Relaxed structures from a DFT study of these cases:
- C on Si's site with added H near the interface of Si4O5N2 on Si(001)
- C on Si's site near the interface of Si4O5N2 on Si(001)

They can include metastable forms and reference structures, such as a clean host or a free molecule. Learned potentials proposed many of the starting structures, and made any amorphous part.

A periodic cell (CH7N22O54Si153, charge +1), relaxed in r2SCAN:
237
Lattice="11.5491 0 0 0 11.5491 0 -0.5436 -0.5228 28.8671" pbc="T T T"
O 10.911 7.293 0.163
O 3.31 11.327 0.34
O 0.402 11.352 0.311
Si 10.307 11.418 0.507
Si 9.3 3.844 0.574
O 5.161 6.026 0.603
Si 4.954 11.255 0.633
Si 2.197 3.555 0.651
Si 4.58 7.536 0.662
Si 5.196 3.284 0.824
Si 9.469 7.447 1.006
Si 2.278 7.583 1.024
Si 1.85 11.351 1.133
Si 9.567 1.791 1.82
O 5.562 8.073 1.849
Si 5.476 5.231 2.045
Si 1.797 5.52 2.031
Si 9.558 9.577 1.967
Si 5.494 1.463 2.143
Si 1.841 1.83 2.242
Si 9.382 5.516 2.236
Si 5.544 9.664 2.294
Si 1.823 9.419 2.387
Si 7.594 1.724 3.278
Si 11.356 1.861 3.425
Si 7.399 5.599 3.433
Si 11.405 5.554 3.441
Si 7.626 9.65 3.401
Si 3.655 5.558 3.515
Si 11.342 9.451 3.523
Si 3.704 1.728 3.638
Si 3.696 9.566 3.745
Si 7.509 7.607 4.718
Si 7.595 -0.068 4.83
Si 7.516 3.65 4.762
Si 11.36 7.496 4.825
Si 11.368 11.446 4.793
Si 3.709 3.687 4.931
Si 11.378 3.702 4.883
Si 3.706 7.513 4.881
Si 3.65 11.449 5.057
Si 9.487 -0.11 6.212
Si 5.657 3.673 6.233
Si 9.427 3.699 6.218
Si 1.743 7.535 6.195
Si 9.415 7.53 6.159
Si 5.649 7.557 6.194
Si 5.667 11.426 6.228
Si 1.676 -0.114 6.258
Si 1.752 3.684 6.251
Si 1.72 9.477 7.542
Si 9.457 9.476 7.534
Si 1.734 1.777 7.622
Si 5.641 1.762 7.605
Si 9.469 1.77 7.617
Si 1.753 5.632 7.59
Si 5.662 5.632 7.566
Si 9.432 5.646 7.592
Si 5.628 9.483 7.56
Si 3.692 1.751 8.924
Si 3.709 5.634 8.921
Si 3.659 9.498 8.876
Si 7.543 9.49 8.927
Si 11.378 9.487 8.923
Si 7.534 1.738 8.98
Si -0.153 1.76 8.997
Si 7.529 5.647 8.992
Si -0.164 5.655 8.971
Si 3.676 -0.166 10.288
Si -0.161 3.695 10.306
Si 3.695 3.676 10.258
Si 7.528 3.676 10.289
Si -0.123 7.624 10.331
Si 3.673 7.598 10.255
Si 7.527 7.613 10.331
Si 7.518 -0.188 10.37
Si -0.131 11.36 10.365
Si 1.787 3.662 11.634
Si 5.601 3.671 11.633
Si 9.447 3.658 11.622
Si 9.486 7.631 11.643
Si 9.475 -0.146 11.699
Si 1.823 7.602 11.728
Si 5.551 7.677 11.657
Si 5.536 11.334 11.718
Si 1.834 11.331 11.751
Si 9.499 5.632 12.839
Si 5.549 5.684 12.837
Si 5.565 1.733 13.016
Si 1.748 1.75 13.043
Si 1.779 5.589 12.957
Si 9.442 1.78 13.062
Si 9.485 9.514 13.086
Si 2.088 9.465 13.257
Si 5.418 9.495 13.254
Si 7.53 5.801 14.024
Si -0.193 5.469 14.238
Si 3.713 5.696 14.289
Si 3.659 1.736 14.421
Si 7.476 1.746 14.391
Si -0.174 1.758 14.433
Si -0.048 9.429 14.405
C 3.781 9.44 14.458
Si 7.525 9.627 14.517
Si 7.322 3.897 15.271
Si -0.115 7.385 15.533
Si 3.948 11.113 15.483
Si 7.556 7.561 15.588
Si 3.63 3.795 15.738
Si 3.771 7.694 15.661
Si -0.246 -0.202 15.772
Si -0.253 3.661 15.833
Si 7.644 -0.014 16.047
H 2.751 10.72 16.591
Si 9.063 3.878 16.729
Si 5.606 4.495 16.78
Si 9.502 7.097 16.78
H 2.241 1.452 16.904
Si 5.758 6.879 16.901
Si 1.759 6.99 16.857
Si 1.743 4.411 17.042
Si 1.586 0.128 17.118
Si 5.62 -0.114 17.276
N 9.279 5.441 17.403
Si 9.66 -0.032 17.49
O 8.289 2.754 17.73
O 1.415 7.907 18.189
O 5.345 10.078 18.199
N 5.608 1.321 18.341
O 6.025 3.953 18.31
N 9.785 7.636 18.421
O 10.238 1.127 18.53
Si 6.877 2.587 18.542
O 1.969 3.7 18.516
O 6.259 7.005 18.47
O 9.482 10.233 18.463
Si 9.687 6.004 18.946
Si 1.823 -0.066 19.439
O 11.113 5.421 19.449
Si 9.377 8.932 19.427
N 3.542 -0.119 19.564
O 3.414 8.654 19.594
Si 4.421 9.924 19.558
Si 4.523 1.312 19.744
Si 1.803 8.369 19.687
N 1.033 1.488 19.94
Si 7.111 7.064 19.861
Si 10.848 1.327 20.044
O 7.38 2.282 20.038
Si 1.92 3.047 20.007
N 7.783 8.663 19.997
N 8.461 5.924 20.109
N 1.175 9.979 20.089
N 3.477 2.513 20.532
O 1.334 7.089 20.641
O 7.566 -0.311 20.783
Si 0.422 5.691 20.808
O 10.348 9.025 20.776
O 5.409 9.718 20.813
O 10.596 -0.007 20.907
O 10.13 2.506 20.892
H 6.109 6.832 20.902
O 1.319 4.291 20.951
Si 7.016 9.741 21.068
Si 7.041 1.174 21.195
Si -0.128 10.186 21.209
N 5.358 1.139 21.285
Si 8.993 5.655 21.724
Si 3.883 1.598 22.045
N 10.734 5.872 22.02
H 2.895 0.513 22.052
O 8.604 4.163 22.21
Si 9.232 2.681 22.263
O 7.969 1.664 22.419
O 8.079 6.709 22.54
O 7.32 9.278 22.599
O 0.516 10.382 22.687
Si 7.222 7.826 23.324
O 5.633 7.449 23.366
O 3.966 2.028 23.612
O 10.148 2.446 23.56
Si 10.951 6.17 23.715
H 1.199 4.684 23.761
O 10.803 7.756 24.066
Si 1.001 10.904 24.179
H 7.064 4.389 24.334
N 0.851 5.465 24.302
O 3.223 8.108 24.338
O 2.513 -0.056 24.353
O 9.63 5.546 24.442
O 0.054 0.577 24.63
Si 4.701 7.525 24.692
Si 3.588 1.043 24.903
Si 10.475 1.682 24.948
N 7.832 7.757 24.922
N 0.874 9.498 25.135
N 7.102 4.961 25.166
Si 8.377 6.092 25.32
Si 10.902 8.763 25.345
O 4.915 0.272 25.418
O 4.595 6.037 25.37
O 9.786 9.926 25.429
Si 2.194 8.513 25.548
O 9.202 0.931 25.607
N 5.374 8.626 25.83
O 10.989 2.807 25.974
Si 1.343 5.555 25.962
Si 7.056 8.838 26.043
N 7.271 10.559 26.029
O 3.033 1.969 26.107
Si 5.726 5.154 26.166
O 1.8 7.084 26.207
Si 8.898 11.023 26.249
O 2.473 4.477 26.39
Si 5.929 -0.074 26.658
O 10.874 7.92 26.718
O 2.955 9.384 26.665
N 5.095 3.681 26.793
N 8.866 6.158 26.943
Si 3.401 3.294 27.008
N 0.002 5.263 27.009
Si 4.45 9.108 27.183
O 6.487 1.308 27.299
Si -0.398 3.625 27.352
O 6.289 6.043 27.416
Si 10.455 6.516 27.426
O 7.456 8.385 27.557
O 9.232 11.016 27.841
Si 6.08 2.762 27.928
N 5.098 10.547 27.887
Si 7.623 6.798 27.951
O 0.722 2.833 28.197
O 4.375 7.895 28.233
O 9.892 3.604 28.331
O 7.433 3.452 28.482
H 1.213 7.303 28.536
N 3.19 2.985 28.724

A periodic cell (CH7N22O54Si153, net moment 1 μB), relaxed in r2SCAN:
237
Lattice="11.5491 0 0 0 11.5491 0 -0.5436 -0.5228 28.8671" pbc="T T T"
O 10.918 7.302 0.166
O 3.307 11.348 0.328
O 0.4 11.374 0.307
Si 10.305 11.429 0.506
Si 9.304 3.851 0.572
O 5.144 6.037 0.596
Si 4.95 11.265 0.624
Si 2.201 3.565 0.651
Si 4.573 7.55 0.657
Si 5.2 3.29 0.828
Si 9.473 7.462 1.006
Si 2.273 7.609 1.018
Si 1.85 11.373 1.128
Si 9.563 1.804 1.819
O 5.553 8.087 1.845
Si 5.47 5.248 2.039
Si 1.795 5.542 2.017
Si 9.556 9.595 1.965
Si 5.49 1.47 2.146
Si 1.838 1.849 2.244
Si 9.38 5.531 2.228
Si 5.535 9.681 2.289
Si 1.819 9.444 2.384
Si 7.588 1.748 3.277
Si 11.35 1.887 3.424
Si 7.391 5.629 3.417
Si 11.404 5.584 3.427
Si 7.619 9.678 3.393
Si 3.648 5.582 3.507
Si 11.339 9.482 3.52
Si 3.7 1.751 3.64
Si 3.69 9.593 3.743
Si 7.503 3.686 4.748
Si 7.498 7.636 4.707
Si 11.358 -0.073 4.793
Si 7.585 -0.041 4.827
Si 11.353 7.524 4.815
Si 3.698 3.716 4.926
Si 11.371 3.739 4.87
Si 3.697 7.538 4.874
Si 3.64 -0.075 5.059
Si 9.406 7.568 6.144
Si 5.658 -0.089 6.227
Si 9.475 -0.071 6.21
Si 1.738 3.722 6.243
Si 5.647 3.713 6.223
Si 9.414 3.756 6.194
Si 1.733 7.566 6.188
Si 5.639 7.589 6.185
Si 1.664 -0.08 6.261
Si 1.705 9.507 7.538
Si 9.442 9.508 7.525
Si 1.714 1.821 7.615
Si 5.629 1.806 7.594
Si 9.452 1.837 7.583
Si 1.739 5.669 7.588
Si 5.65 5.669 7.563
Si 9.417 5.696 7.585
Si 5.615 9.514 7.554
Si 3.677 1.81 8.908
Si 3.695 5.678 8.916
Si 3.645 9.537 8.869
Si 7.53 9.524 8.92
Si 11.359 9.52 8.916
Si 7.532 1.809 8.956
Si 11.362 1.828 8.973
Si 7.515 5.703 8.99
Si 11.368 5.706 8.967
Si -0.183 -0.125 10.313
Si 3.656 -0.109 10.258
Si 7.529 -0.123 10.318
Si 3.68 3.727 10.261
Si 7.514 3.737 10.287
Si -0.18 3.752 10.305
Si 3.655 7.638 10.255
Si -0.14 7.665 10.343
Si 7.493 7.659 10.349
Si 5.557 -0.086 11.633
Si 1.768 3.739 11.637
Si 9.429 3.682 11.627
Si 5.588 3.76 11.636
Si 1.768 -0.096 11.662
Si 9.452 -0.143 11.689
Si 9.46 7.648 11.654
Si 1.814 7.68 11.736
Si 5.51 7.766 11.683
Si 9.47 5.647 12.86
Si 5.512 5.765 12.875
Si 1.737 1.821 13.033
Si 5.556 1.818 12.997
Si 9.434 1.778 13.043
Si 1.762 5.659 12.986
Si 9.454 9.515 13.107
Si 2.041 9.638 13.165
Si 5.371 9.683 13.181
Si 7.498 5.798 14.058
C 3.709 10.055 14.064
Si -0.216 5.458 14.255
Si -0.191 1.711 14.417
Si 7.474 1.72 14.366
Si 3.659 1.835 14.403
Si 3.684 5.69 14.354
Si -0.055 9.453 14.413
Si 7.46 9.632 14.521
Si 7.312 3.853 15.262
Si 3.726 -0.244 15.536
Si -0.119 7.376 15.543
Si 7.486 7.552 15.628
H 3.654 8.7 15.658
Si -0.187 -0.215 15.814
Si -0.29 3.595 15.812
Si 3.587 3.792 15.754
Si 7.62 -0.034 16.045
Si 3.704 7.282 16.123
Si 9.048 3.843 16.724
Si 5.618 4.379 16.798
Si 9.474 7.075 16.781
Si 1.815 0.049 16.944
H 1.973 1.542 17.004
Si 5.795 6.704 17.018
Si 1.603 6.767 17.013
Si 1.651 4.303 17.069
Si 5.547 -0.13 17.208
N 9.283 5.406 17.409
Si 9.668 -0.069 17.476
O 8.289 2.707 17.72
O 5.307 10.034 18.124
O 6.025 3.86 18.337
O 1.285 7.763 18.288
N 5.613 1.256 18.353
N 9.781 7.596 18.424
O 10.208 1.089 18.537
Si 6.889 2.501 18.546
O 1.955 3.625 18.537
O 9.479 10.193 18.454
O 6.293 6.87 18.569
Si 9.711 5.967 18.949
Si 1.841 -0.132 19.317
Si 9.394 8.899 19.426
O 11.141 5.399 19.465
O 3.394 8.6 19.531
Si 4.413 9.87 19.497
N 3.552 -0.174 19.584
Si 4.531 1.248 19.748
Si 1.789 8.311 19.714
N 1.039 1.408 19.91
Si 7.16 7 19.926
Si 10.861 1.275 20.027
O 7.417 2.21 20.038
Si 1.914 2.961 20.015
N 7.808 8.609 20.011
N 8.509 5.873 20.14
N 1.18 9.936 20.06
N 3.479 2.452 20.542
O 1.372 7.037 20.722
O 5.411 9.644 20.749
O 7.568 -0.37 20.792
Si 0.452 5.637 20.83
O 10.37 8.988 20.774
O 10.591 -0.048 20.908
O 10.162 2.465 20.891
O 1.321 4.219 20.966
H 6.176 6.79 20.987
Si 7.008 9.685 21.05
Si 7.056 1.119 21.198
Si -0.105 10.161 21.187
N 5.375 1.099 21.298
Si 9.027 5.6 21.748
Si 3.893 1.55 22.043
N 10.76 5.817 22.045
H 2.924 0.451 22.075
O 8.621 4.111 22.23
Si 9.256 2.629 22.253
O 7.998 1.608 22.418
O 8.113 6.657 22.573
O 7.292 9.227 22.59
O 0.54 10.362 22.674
Si 7.229 7.78 23.321
O 5.642 7.389 23.379
O 3.965 2.01 23.61
O 10.172 2.413 23.556
Si 10.968 6.142 23.728
H 1.258 4.705 23.761
O 10.804 7.731 24.067
Si 1.015 10.882 24.164
N 0.871 5.453 24.321
O 3.231 8.082 24.341
O 2.524 -0.079 24.369
H 7.079 4.367 24.352
O 9.654 5.519 24.474
O 0.068 0.548 24.638
Si 4.708 7.501 24.697
Si 3.594 1.032 24.9
Si 10.495 1.661 24.945
N 7.839 7.739 24.922
N 0.882 9.475 25.125
N 7.112 4.948 25.179
Si 8.39 6.077 25.327
Si 10.908 8.746 25.338
O 4.927 0.27 25.417
O 4.598 6.022 25.393
O 9.793 9.909 25.431
Si 2.201 8.498 25.547
O 9.217 0.918 25.608
N 5.381 8.619 25.821
O 11.003 2.79 25.973
Si 1.356 5.548 25.976
Si 7.063 8.829 26.032
N 7.278 10.552 26.023
O 3.044 1.958 26.11
Si 5.737 5.142 26.179
O 1.818 7.076 26.227
Si 8.906 11.011 26.245
O 2.483 4.468 26.403
Si 5.94 -0.078 26.654
O 10.885 7.909 26.716
O 2.963 9.383 26.655
N 5.104 3.668 26.799
Si 3.41 3.282 27.011
N 0.01 5.255 27.017
N 8.873 6.153 26.953
Si 4.458 9.108 27.173
O 6.499 1.3 27.305
Si -0.392 3.614 27.349
O 6.297 6.034 27.428
Si 10.463 6.511 27.431
O 7.459 8.384 27.55
O 9.23 11.01 27.839
Si 6.087 2.753 27.933
N 5.102 10.547 27.881
Si 7.63 6.8 27.954
O 0.728 2.828 28.197
O 4.383 7.897 28.224
O 9.895 3.594 28.324
O 7.437 3.453 28.48
H 1.208 7.337 28.531
N 3.196 2.982 28.727

A periodic cell (CH7N22O54Si153, charge +1), relaxed in HSE06:
237
Lattice="11.5491 0 0 0 11.5491 0 -0.5436 -0.5228 28.8671" pbc="T T T"
O 10.921 7.291 0.167
O 3.304 11.341 0.35
O 0.396 11.373 0.335
Si 10.304 11.428 0.527
Si 9.306 3.84 0.577
O 5.152 6.043 0.619
Si 4.945 11.261 0.633
Si 2.202 3.57 0.662
Si 4.576 7.552 0.683
Si 5.188 3.298 0.834
Si 9.48 7.457 1.003
Si 2.276 7.601 1.043
Si 1.848 11.37 1.144
Si 9.568 1.802 1.837
O 5.551 8.088 1.873
Si 1.8 5.536 2.041
Si 9.559 9.588 1.974
Si 5.486 1.473 2.148
Si 5.468 5.249 2.055
Si 9.383 5.527 2.23
Si 1.844 1.849 2.253
Si 5.534 9.682 2.302
Si 1.819 9.441 2.398
Si 7.587 1.744 3.28
Si 11.355 1.886 3.433
Si 7.396 5.622 3.426
Si 11.403 5.578 3.437
Si 7.621 9.673 3.398
Si 3.65 5.582 3.524
Si 11.338 9.476 3.531
Si 3.703 1.75 3.648
Si 3.689 9.593 3.755
Si 7.501 7.632 4.71
Si 11.36 -0.077 4.795
Si 7.586 -0.045 4.828
Si 7.505 3.678 4.753
Si 11.353 7.519 4.822
Si 3.702 3.712 4.934
Si 11.371 3.734 4.879
Si 3.698 7.538 4.884
Si 3.641 -0.075 5.067
Si 9.405 7.562 6.147
Si 5.661 -0.094 6.227
Si 9.477 -0.079 6.208
Si 1.74 3.719 6.247
Si 5.652 3.707 6.228
Si 9.414 3.743 6.2
Si 1.733 7.564 6.192
Si 5.642 7.586 6.188
Si 1.663 -0.084 6.262
Si 1.704 9.505 7.538
Si 9.442 9.503 7.524
Si 1.715 1.815 7.614
Si 5.633 1.8 7.594
Si 9.454 1.82 7.588
Si 1.739 5.666 7.587
Si 5.652 5.665 7.561
Si 9.417 5.687 7.582
Si 5.616 9.511 7.554
Si 3.678 1.803 8.902
Si 3.696 5.676 8.911
Si 3.645 9.536 8.866
Si 7.53 9.52 8.918
Si 11.358 9.518 8.914
Si 7.534 1.788 8.956
Si 11.366 1.81 8.974
Si 7.517 5.694 8.984
Si 11.366 5.697 8.96
Si 3.681 3.723 10.247
Si 3.653 7.636 10.247
Si -0.176 -0.137 10.325
Si 3.655 -0.111 10.254
Si 7.519 -0.138 10.329
Si -0.182 3.74 10.291
Si 7.523 3.723 10.271
Si -0.143 7.658 10.329
Si 7.497 7.651 10.338
Si 5.544 -0.103 11.645
Si 1.766 3.72 11.616
Si 5.597 3.736 11.608
Si 9.433 3.676 11.617
Si 9.462 7.655 11.642
Si 1.779 -0.114 11.674
Si 9.449 -0.136 11.69
Si 1.807 7.675 11.722
Si 5.513 7.768 11.665
Si 5.547 5.75 12.818
Si 9.484 5.65 12.835
Si 1.735 5.646 12.949
Si 1.729 1.814 13.024
Si 5.554 1.812 12.989
Si 9.425 1.788 13.046
Si 9.456 9.521 13.097
Si 2.028 9.614 13.163
Si 5.38 9.664 13.179
Si 7.51 5.808 14.023
Si -0.216 5.451 14.249
Si 3.697 5.571 14.243
C 3.713 9.793 14.243
Si -0.196 1.708 14.41
Si 7.459 1.732 14.372
Si 3.655 1.764 14.384
Si -0.061 9.47 14.401
Si 7.468 9.669 14.503
H 3.724 8.869 14.856
Si 7.307 3.888 15.244
Si -0.118 7.385 15.511
Si 3.721 -0.276 15.564
Si 7.552 7.576 15.563
Si 3.563 3.727 15.724
Si -0.191 -0.207 15.816
Si 11.228 3.597 15.797
Si 7.61 -0.013 16.053
Si 3.756 6.884 16.178
Si 9.024 3.865 16.732
Si 5.569 4.391 16.771
Si 9.497 7.077 16.787
Si 1.808 0.066 16.947
H 1.982 1.56 16.957
Si 1.639 4.269 17.049
Si 1.577 6.771 17.006
Si 5.911 6.764 17
Si 5.533 -0.115 17.221
N 9.288 5.421 17.414
Si 9.664 -0.054 17.478
O 8.25 2.734 17.71
O 5.305 10.048 18.13
N 5.59 1.279 18.346
O 5.982 3.878 18.295
O 1.342 7.781 18.262
N 9.778 7.613 18.417
O 9.475 10.201 18.437
O 10.197 1.103 18.536
Si 6.855 2.524 18.541
O 1.955 3.633 18.52
O 6.357 6.878 18.545
Si 9.713 5.988 18.96
Si 1.839 -0.114 19.318
Si 9.399 8.921 19.424
O 11.146 5.43 19.461
O 3.409 8.614 19.534
Si 4.416 9.891 19.508
N 3.549 -0.159 19.576
Si 1.807 8.327 19.711
Si 4.519 1.264 19.752
N 1.035 1.425 19.894
Si 7.185 7.027 19.942
Si 10.857 1.281 20.027
O 7.381 2.242 20.029
Si 1.909 2.975 20.01
N 7.815 8.638 20.015
N 1.19 9.946 20.046
N 8.518 5.896 20.149
N 3.469 2.465 20.537
O 1.377 7.052 20.698
O 5.418 9.666 20.749
O 7.559 -0.341 20.799
Si 0.453 5.659 20.83
O 10.387 9 20.755
O 10.607 -0.05 20.892
O 10.155 2.455 20.901
O 1.318 4.238 20.943
H 6.158 6.815 20.962
Si 7.011 9.711 21.062
Si 7.04 1.147 21.195
Si -0.089 10.166 21.185
N 5.361 1.116 21.289
Si 9.036 5.622 21.764
Si 3.883 1.562 22.046
N 10.768 5.847 22.044
H 2.912 0.466 22.065
O 8.642 4.128 22.221
Si 9.252 2.639 22.264
O 7.975 1.643 22.41
O 8.097 6.681 22.554
O 7.289 9.239 22.592
O 0.556 10.363 22.664
Si 7.219 7.794 23.327
O 5.635 7.407 23.379
O 3.97 2.01 23.609
O 10.15 2.405 23.571
Si 10.969 6.158 23.737
H 1.229 4.69 23.772
O 10.809 7.74 24.086
Si 1.017 10.884 24.164
N 0.862 5.452 24.324
O 3.234 8.081 24.349
O 2.518 -0.06 24.361
H 7.084 4.362 24.365
O 9.636 5.538 24.444
O 0.055 0.541 24.621
Si 4.711 7.503 24.707
Si 3.597 1.036 24.904
N 7.829 7.746 24.923
Si 10.49 1.65 24.957
N 0.888 9.479 25.124
N 7.115 4.953 25.182
Si 8.386 6.088 25.324
O 4.92 0.262 25.421
O 4.613 6.024 25.394
Si 10.917 8.75 25.36
O 9.792 9.9 25.468
O 9.222 0.905 25.627
Si 2.203 8.493 25.552
N 5.378 8.617 25.836
O 11.011 2.773 25.982
Si 1.352 5.543 25.978
Si 7.058 8.831 26.043
N 7.274 10.552 26.041
O 3.057 1.968 26.109
Si 5.745 5.146 26.186
O 1.812 7.069 26.221
Si 8.904 11.005 26.273
O 2.481 4.467 26.4
Si 5.929 -0.082 26.663
O 10.906 7.905 26.729
O 2.96 9.367 26.666
N 5.107 3.677 26.809
N 8.883 6.165 26.943
Si 3.413 3.29 27.014
N 0.006 5.246 27.015
Si 4.454 9.102 27.189
O 6.474 1.299 27.312
Si -0.397 3.607 27.355
O 6.311 6.031 27.433
Si 10.47 6.508 27.433
O 7.462 8.38 27.554
Si 6.077 2.751 27.943
Si 7.641 6.8 27.949
N 5.092 10.544 27.891
O 9.224 11.01 27.865
O 0.715 2.837 28.223
O 9.879 3.584 28.315
O 4.381 7.906 28.254
O 7.427 3.429 28.51
H 1.216 7.311 28.553
N 3.19 2.993 28.73

A periodic cell (CH7N22O54Si153, net moment 1 μB), relaxed in HSE06:
237
Lattice="11.5491 0 0 0 11.5491 0 -0.5436 -0.5228 28.8671" pbc="T T T"
O 10.921 7.289 0.164
O 3.302 11.342 0.348
O 0.395 11.374 0.333
Si 10.303 11.428 0.529
Si 9.306 3.838 0.577
O 5.146 6.044 0.619
Si 4.943 11.26 0.633
Si 2.201 3.571 0.662
Si 4.574 7.554 0.684
Si 5.185 3.297 0.834
Si 9.48 7.458 1.002
Si 2.274 7.604 1.046
Si 1.847 11.372 1.145
Si 9.568 1.802 1.838
O 5.553 8.09 1.869
Si 1.801 5.538 2.041
Si 9.56 9.588 1.977
Si 5.485 1.473 2.148
Si 5.466 5.249 2.054
Si 9.384 5.527 2.228
Si 1.843 1.851 2.254
Si 5.534 9.683 2.304
Si 1.818 9.444 2.402
Si 7.586 1.747 3.282
Si 11.355 1.888 3.436
Si 7.395 5.624 3.423
Si 11.403 5.581 3.437
Si 7.621 9.675 3.401
Si 3.649 5.583 3.525
Si 11.338 9.48 3.536
Si 3.703 1.751 3.65
Si 3.69 9.595 3.757
Si 7.501 7.633 4.712
Si 11.359 -0.073 4.801
Si 7.587 -0.042 4.832
Si 7.504 3.682 4.754
Si 11.354 7.521 4.825
Si 3.701 3.715 4.936
Si 11.371 3.739 4.881
Si 3.698 7.54 4.886
Si 3.641 -0.073 5.07
Si 5.661 -0.09 6.232
Si 9.476 -0.072 6.215
Si 1.74 3.723 6.249
Si 5.651 3.713 6.23
Si 9.413 3.752 6.2
Si 1.734 7.566 6.195
Si 5.643 7.588 6.191
Si 9.405 7.566 6.15
Si 1.664 -0.08 6.267
Si 1.706 9.507 7.542
Si 9.443 9.507 7.529
Si 1.714 1.822 7.618
Si 5.632 1.806 7.598
Si 9.452 1.834 7.59
Si 1.74 5.669 7.593
Si 5.652 5.669 7.567
Si 9.417 5.693 7.588
Si 5.617 9.514 7.558
Si 3.678 1.813 8.906
Si 3.697 5.681 8.919
Si 3.647 9.539 8.871
Si 7.531 9.523 8.924
Si 11.361 9.52 8.918
Si 7.533 1.804 8.96
Si 11.362 1.825 8.976
Si 7.517 5.701 8.991
Si 11.367 5.703 8.967
Si -0.179 -0.127 10.316
Si 3.657 -0.103 10.254
Si 7.526 -0.126 10.323
Si 3.682 3.729 10.259
Si 7.516 3.735 10.286
Si -0.178 3.75 10.304
Si 3.656 7.641 10.257
Si -0.14 7.662 10.34
Si 7.495 7.656 10.348
Si 5.554 -0.083 11.634
Si 1.77 3.74 11.634
Si 9.432 3.681 11.623
Si 5.59 3.76 11.631
Si 9.462 7.649 11.649
Si 1.773 -0.094 11.663
Si 9.454 -0.142 11.687
Si 1.811 7.68 11.734
Si 5.514 7.769 11.681
Si 9.474 5.648 12.851
Si 5.512 5.763 12.865
Si 1.74 1.825 13.029
Si 5.556 1.822 12.993
Si 9.436 1.778 13.038
Si 1.764 5.658 12.981
Si 9.454 9.517 13.103
Si 2.026 9.642 13.147
Si 5.385 9.691 13.163
Si 7.499 5.797 14.041
Si -0.214 5.458 14.249
C 3.713 9.868 14.185
Si 3.687 5.659 14.345
Si -0.189 1.713 14.409
Si 7.475 1.718 14.358
Si 3.662 1.812 14.4
Si -0.058 9.455 14.401
Si 7.462 9.636 14.509
H 3.718 8.95 14.819
Si 7.318 3.855 15.248
Si 3.725 -0.245 15.54
Si -0.12 7.377 15.531
Si 7.498 7.55 15.605
Si 3.587 3.769 15.742
Si -0.186 -0.212 15.805
Si -0.293 3.599 15.801
Si 7.614 -0.03 16.038
Si 3.717 7.21 16.125
Si 9.046 3.847 16.718
Si 5.616 4.375 16.775
Si 9.476 7.068 16.771
Si 1.815 0.065 16.935
H 1.966 1.561 16.97
Si 5.823 6.704 17.006
Si 1.607 6.776 16.994
Si 1.654 4.301 17.055
Si 5.536 -0.122 17.205
N 9.288 5.406 17.408
Si 9.668 -0.064 17.467
O 8.279 2.708 17.701
O 5.306 10.047 18.123
N 5.604 1.264 18.343
O 6.016 3.857 18.312
O 1.308 7.757 18.277
N 9.768 7.601 18.409
O 9.475 10.194 18.434
O 10.208 1.084 18.535
Si 6.881 2.503 18.529
O 1.952 3.631 18.525
O 6.321 6.871 18.55
Si 9.709 5.978 18.946
Si 1.842 -0.122 19.306
Si 9.394 8.908 19.412
O 11.137 5.418 19.467
O 3.401 8.61 19.531
Si 4.414 9.883 19.494
N 3.551 -0.164 19.575
Si 4.527 1.258 19.739
Si 1.8 8.315 19.702
N 1.04 1.416 19.897
Si 7.17 7.014 19.919
Si 10.864 1.271 20.022
O 7.411 2.208 20.018
Si 1.911 2.971 20.004
N 7.812 8.623 20.008
N 1.19 9.941 20.042
N 8.513 5.889 20.142
N 3.473 2.456 20.534
O 1.376 7.047 20.712
O 10.382 8.994 20.749
O 5.413 9.656 20.742
O 7.564 -0.363 20.809
Si 0.454 5.653 20.825
O 10.608 -0.052 20.9
O 10.164 2.448 20.899
O 1.32 4.231 20.951
H 6.173 6.808 20.972
Si 7.006 9.692 21.05
Si 7.049 1.13 21.187
Si -0.091 10.158 21.173
N 5.37 1.113 21.282
Si 9.032 5.611 21.748
Si 3.889 1.553 22.032
N 10.764 5.837 22.043
H 2.925 0.45 22.064
O 8.644 4.117 22.219
Si 9.255 2.628 22.254
O 7.98 1.63 22.407
O 8.102 6.655 22.571
O 7.281 9.219 22.586
O 0.551 10.349 22.662
Si 7.217 7.776 23.318
O 5.633 7.388 23.383
O 3.97 2.001 23.601
O 10.148 2.399 23.569
H 1.266 4.728 23.745
Si 10.963 6.15 23.73
O 10.799 7.733 24.083
Si 1.014 10.874 24.154
N 0.86 5.451 24.322
O 2.514 -0.068 24.361
H 7.082 4.361 24.365
O 3.232 8.071 24.352
O 9.645 5.527 24.462
O 0.052 0.53 24.619
Si 4.71 7.496 24.707
Si 3.596 1.031 24.893
N 7.824 7.739 24.921
Si 10.49 1.643 24.95
N 0.886 9.47 25.121
N 7.115 4.947 25.185
Si 8.386 6.084 25.322
O 4.917 0.257 25.418
O 4.611 6.02 25.402
Si 10.914 8.742 25.354
O 9.79 9.893 25.47
O 9.222 0.899 25.627
Si 2.2 8.486 25.552
N 5.375 8.614 25.834
O 11.013 2.761 25.982
Si 1.349 5.537 25.974
Si 7.056 8.826 26.038
N 7.273 10.548 26.04
O 3.059 1.963 26.102
Si 5.746 5.141 26.189
O 1.813 7.063 26.226
Si 8.903 11 26.273
O 2.478 4.461 26.397
Si 5.926 -0.086 26.659
O 10.906 7.899 26.726
O 2.957 9.362 26.665
N 5.106 3.673 26.809
N 8.879 6.163 26.944
Si 3.412 3.284 27.01
N 0.003 5.24 27.012
Si 4.452 9.099 27.187
O 6.471 1.295 27.31
Si -0.4 3.601 27.35
O 6.311 6.026 27.438
Si 10.468 6.503 27.43
O 7.457 8.378 27.551
Si 6.074 2.747 27.944
Si 7.641 6.799 27.95
N 5.089 10.542 27.889
O 9.221 11.006 27.866
O 0.711 2.836 28.225
O 9.874 3.578 28.307
O 4.379 7.903 28.251
O 7.425 3.423 28.51
H 1.215 7.315 28.555
N 3.188 2.99 28.726
